Calculated properties

crystal  space group  theory  splitting of the top two valence bands [eV]
La2O2(O2)  Immm  r²SCAN  0.44
holmium aluminum garnet (Ho$_{3}$Al$_{5}$O$_{12}$)  -  r²SCAN  0.00
Al$_{2}$S$_{2}$BrCl  Cm  r2SCAN+rVV10  0.20
Sr2OsN4  P21/m  r²SCAN  0.16